When Al2 Co1 Ni1 (P2/m) ((010) in-plane biaxial strain of +1.5%, no out-of-plane cell relaxation) is calculated with PBEsol, the magnetic moment per atom is 0.19 μ_B/atom.